Simulation summary

Ni₃Mo₂O₈(TeO₃) (space group #12) | HSE06, on the structure from r2SCAN, of the electrons alone, at long wavelengths | refractive index (RI): 2.110 | birefringence magnitude: 0.120
Ag2W2O7 (space group P-1), wavelength: 248, thickness: 2000, diameter: 50, bias: 3, gap: HSE06, bands: semilocal | a photodiode's simulation (drift-diffusion, with HSE06's gap and AMSET on r2SCAN's bands) | photodiode cut-off frequency: 0.37 GHz | photodiode quantum efficiency (QE) at 248 nm: 100 % | bandwidth × quantum efficiency: 0.37 GHz | saturation current density J_sat: 27.7 A/cm²